DFT results

Task: estimate the r2SCAN with HSE06's shift result for amorphous Ge33Te35Se32 (remark: a learned potential made the glass; this method failed a lab check: Tauc gap, between like materials).
Answer: computed Tauc band gap 0.793 eV

Q: What does r2SCAN with HSE06's shift give for amorphous Ta0.64Hf0.27Si0.09O2.32 (remark: a learned potential made the glass)?
A: The computed Tauc band gap is 4.792 eV and the real part of the refractive index at 633 nm is 2.072.

Q: What does r2SCAN with HSE06's shift give for amorphous Al70Si19B11 oxynitride with 36% N (remark: a learned potential made the glass)?
A: The computed Tauc band gap is 5.013 eV and the real part of the refractive index at 633 nm is 1.771.

Q: What does r2SCAN with HSE06's shift give for amorphous Te0.63Se0.27Ge0.1 (remark: a learned potential made the glass; this method failed a lab check: Tauc gap, between like materials)?
A: The computed Tauc band gap is 0.688 eV.

Task: estimate the r2SCAN with HSE06's shift result for amorphous Hf0.46Al0.25Zr0.17Si0.12O1.88 (remark: a learned potential made the glass).
Answer: computed Tauc band gap 5.467 eV and real part of the refractive index at 633 nm 1.981

Q: What does r2SCAN with HSE06's shift give for amorphous Ta66Ti25La9 oxide (remark: a learned potential made the glass)?
A: The computed Tauc band gap is 4.388 eV and the real part of the refractive index at 633 nm is 2.151.

Q: What does r2SCAN with HSE06's shift give for amorphous Te0.4Ge0.39Se0.21 (remark: a learned potential made the glass; this method failed a lab check: Tauc gap, between like materials)?
A: The computed Tauc band gap is 0.482 eV.

Q: What does r2SCAN with HSE06's shift give for amorphous aluminum barium silicon hafnium oxynitride (Al0.51Ba0.27Si0.16Hf0.06O0.8N0.45) (remark: a learned potential made the glass)?
A: The computed Tauc band gap is 4.182 eV and the real part of the refractive index at 633 nm is 1.879.